First-principles data

Crystal; Symmetry; System; Functional; Remark; Triple donor level (+2/+3) above Ev [eV]; Triple donor level (+2/+3) below Ec [eV]; Double donor level (+1/+2) above Ev [eV]; Double donor level (+1/+2) below Ec [eV]; Donor level (0/+1) above Ev [eV]; Donor level (0/+1) below Ec [eV]
ferroelectric LiTaO3; R3c; Pd on Li's site; r²SCAN with HSE06 band edges; "less sure for a partly filled d or f shell; a charge may not be stable; the host's gap is unsure"; 2.42; 3.02; 2.48; 2.96; 3.54; 1.89